DFT results

ScAgCuIn in F-43m, +2% biaxial strain in the (001) plane by hybrid DFT (HSE06) (remark: without LO-TO splitting) => highest-frequency Γ mode without LO–TO splitting 216 cm^-1